At the PBE0-D3(BJ)//ωB97X-D3(BJ) level, Cl⁻ production by DEA to gas-phase AsHCl$_{2}$ with AsHCl as the neutral fragment (remark: not checked against measurements) shows a thermochemical threshold E$_{th}$(0 K) of -0.35 eV.